Hf2Al3 (Fdd2): calculated and measured properties

### Density
| source | value | notes |
|---|---|---|
| expt. | 8.036 g/cm³ | X-ray |
| GGA-PBEsol | 8.2 g/cm³ | calculated |
| r²SCAN | 8.1 g/cm³ | calculated |
| r2SCAN+rVV10 | 8.15 g/cm³ | calculated |